First-principles data

YMg$_2$Ga$_4$ in C2/c by r2SCAN → Y 4d orbital occupancy per atom 2.0, barycentre of the filled part of the Y 4d band referenced to the Fermi energy -2.35 eV, Ga 4s orbital occupancy per atom 1.2, barycentre of the filled part of the Ga 4s band referenced to the Fermi energy -6.52 eV, Ga 4p orbital occupancy per atom 2.6, barycentre of the filled part of the Ga 4p band referenced to the Fermi energy -2.95 eV
Na$_2$Cu$_2$MnTe$_4$ in C2/m by r2SCAN → sodium electric field gradient (V$_{zz}$) 0.25 ×10²¹ V/m², Na-site field-gradient asymmetry parameter 0.71, abs(C$_Q$) for Na 0.618 MHz, highest pure quadrupole resonance frequency of sodium 0.334 MHz, copper electric field gradient (V$_{zz}$) 1.83 ×10²¹ V/m², Cu-site field-gradient asymmetry parameter 0.82
Zn$_2$In$_2$S$_5$ in P6$_3$mc by r2SCAN + spin-orbit coupling → hole-band spin splitting 0.00 meV, energy separation of the spin-split conduction bands 0.00 meV, conduction-band spin-splitting constant α 0.07 eV Å
ScZrCr$_4$ in I$\bar{4}$m2 by r2SCAN → theoretical E$_g$ 0.00 eV
LaPdAuSn$_2$ in P2$_1$/m by r2SCAN → abs(C$_Q$) for Pd 10.5 MHz, highest pure quadrupole resonance frequency of palladium 3.10 MHz
CeUO5 in C2/c by r2SCAN → U–O nearest-neighbor distance 2.00 angstrom, Ce–O nearest-neighbor distance 2.16 angstrom
BaAs$_2$Te$_4$ in Fdd2 by r2SCAN+rVV10 shifted to the HSE06 gap → n (E ∥ a, λ = 589 nm) 4.04, index of refraction along b at a wavelength of 589 nm 5.08, n$_c$(589 nm) 3.61
Nd$_2$Cu(SO$_4$)$_2$(TeO$_3$)$_2$ in P$\bar{1}$ by r2SCAN+U → largest sphere-integrated spin magnetic moment (4f moments omitted) 0.72 μB
La$_3$Rh$_4$Ga$_2$ in C2/m by r2SCAN → N(E$_F$) 0.56 per eV per atom
HfGa$_4$Al in P2$_1$/m by r2SCAN → mean net atomic charge of Hf from Bader analysis 1.16 e, mean net atomic charge of Ga from Bader analysis -0.41 e, mean net atomic charge of Al from Bader analysis 0.48 e
Cu$_4$PtO$_5$ in P2/m by r2SCAN → electron density-of-states effective mass 3.6 mₑ, effective conduction band density of states (300 K) 1.7e+20 cm^-3, energy separation to the next conduction band of the same spin 0.00 eV, hole eff. mass 3.1 mₑ, DOS effective mass m*$_{DOS}$ (holes) 3.8 mₑ, N$_v$ at 300 K 1.9e+20 cm^-3
Ca$_2$Pt$_4$Si$_3$Sb in P$\bar{4}$m2 by r2SCAN → theoretical E$_g$ (with SOC) 0.00 eV
SrReF$_6$ in R$\bar{3}$ by r2SCAN → average volume per atom 17.4 Å3/atom
Np$_2$AsN$_2$ in P$\bar{3}$m1 by HSE06 → theoretical band gap in one spin channel 1.53 eV
ScNbCoRu in P4mm by r2SCAN → volume-normalized absorption cross section of a small nanosphere in water (400–700 nm) 8.8 μm²/μm³, volume-normalized absorption cross section of a small nanosphere in water (700–1350 nm) 4.1 μm²/μm³
BaSrZnO$_3$ in Cmcm by r2SCAN → Zn–O nearest-neighbor distance 1.94 angstrom, Sr–O nearest-neighbor distance 2.49 angstrom, Ba–O nearest-neighbor distance 2.75 angstrom
Y$_2$AgSi$_2$ in P4/mbm by r2SCAN → average Bader volume of Y 16.1 Å³, average Bader volume of Ag 25.1 Å³, average Bader volume of Si 23.6 Å³
BaSrIn in Pnma by r2SCAN → barium electric field gradient (V$_{zz}$) -3.85 ×10²¹ V/m², Ba-site field-gradient asymmetry parameter 0.20, abs(C$_Q$) for Ba 22.0 MHz, highest pure quadrupole resonance frequency of barium 11.0 MHz, strontium electric field gradient (V$_{zz}$) 1.88 ×10²¹ V/m², Sr-site field-gradient asymmetry parameter 0.23
Ni$_3$(SeO$_3$)$_3$·H$_2$O in P$\bar{1}$ by r2SCAN+U → average Bader volume of Ni 9.2 Å³, average Bader volume of H 1.5 Å³, average Bader volume of Se 17.2 Å³, average Bader volume of O 13.8 Å³
C17H19NO2 in P21 by r2SCAN+rVV10 → B/G ratio 2.06, longitudinal wave velocity 3.78 km s⁻¹, shear wave velocity 2.05 km s⁻¹, mean sound velocity v$_m$ 2.29 km s⁻¹, Debye temperature (Θ$_D$) 336 K, minimum phonon thermal conductivity 1.1 W m-1 K-1
BiCrI$_6$ in C2 by r2SCAN+U+rVV10 → average Bader volume of Bi 24.2 Å³, average Bader volume of Cr 11.8 Å³, average Bader volume of I 46.1 Å³
Tc$_2$O$_3$F$_3$ in R$\bar{3}$ by r2SCAN → resistivity–mean free path product along the worst axis 271 ×10⁻¹⁶ Ω m²
CaSc$_2$Pt$_2$ in I4/mmm by r2SCAN → elastic tensor component C$_{11}$ 111 GPa, elastic tensor component C$_{12}$ 74.6 GPa, elastic tensor component C$_{13}$ 76.4 GPa, elastic tensor component C$_{33}$ 146 GPa, elastic tensor component C$_{44}$ 17.8 GPa, elastic tensor component C$_{66}$ 35.3 GPa
Rb3KVCl6 in R-3c by r2SCAN+U+rVV10 → abs(C$_Q$) for K 3.85 MHz, highest pure quadrupole resonance frequency of potassium 1.92 MHz, vanadium electric field gradient (V$_{zz}$) -0.033 ×10²¹ V/m², V-site field-gradient asymmetry parameter 0.00, abs(C$_Q$) for V 0.041 MHz, highest pure quadrupole resonance frequency of vanadium 0.009 MHz
Sc$_4$CP in C2/c by r2SCAN → mean net atomic charge of Sc from Bader analysis 1.16 e, mean net atomic charge of C from Bader analysis -2.52 e, mean net atomic charge of P from Bader analysis -2.12 e
CaLa$_3$Au$_4$ in I4/mmm by r2SCAN → 450 nm reflectance 35 %, 550 nm reflectance 65 %, 633 nm reflectance 63 %, 650 nm reflectance 60 %
U(C$_2$O$_4$)$_2$·2H$_2$O in C2/c by r2SCAN+rVV10 → elastic tensor component C$_{44}$ 61.4 GPa, elastic tensor component C$_{55}$ 14.1 GPa, elastic tensor component C$_{66}$ 15.7 GPa, elastic tensor component C$_{15}$ 2.3 GPa, elastic tensor component C$_{25}$ 2.7 GPa, elastic tensor component C$_{35}$ 5.8 GPa
CsMnBr$_3$ in P6$_3$/mmc by r2SCAN+U+rVV10 → electron mass m* in the basal (ab) plane 2.5 mₑ, electron effective mass along [001] 17 mₑ
WMn3Pt12 in P4/mmm by r2SCAN → Fermi-level density of states g(E$_F$) in the presence of SOC 0.68 per eV per atom, cohesive energy including spin-orbit coupling 5.37 eV per atom
MgTi3N4 in Cmmm by r2SCAN → bulk modulus 261 GPa
CdTiTeO$_6$ in P$\bar{3}$1c by r2SCAN → electron density-of-states effective mass 1.5 mₑ, effective conduction band density of states (300 K) 4.5e+19 cm^-3, CB1–CB2 separation 0.00 eV, hole eff. mass 2.1 mₑ, DOS effective mass m*$_{DOS}$ (holes) 4.5 mₑ, N$_v$ at 300 K 2.4e+20 cm^-3
TlAg2RhF8 in P2/m by r2SCAN shifted to the HSE06 gap → theoretical energy difference ΔE (absorption onset minus band gap) 0.42 eV, optical absorption edge at 10 μm⁻¹ (direct transitions only) 2.76 eV, α at 589 nm (direct transitions only) 0.98 per μm, maximum theoretical PV efficiency for a 0.5-micrometer-thick absorber (direct absorption only) 17.5 %